{"compound": "V_N in a TiN(001)/m-HfO2(010)/TiN(001) stack", "system": "in the interfacial atomic layer of the electrode at interface 1, 5 Ti nearest neighbours, areal density 9.4×10¹³ cm⁻²", "method": "LAK", "remark": "one site in one model; only its sign was checked against measurements", "change in the barrier to electrons at the gate electrode (positive when the effective work function goes up) [eV]": -0.07}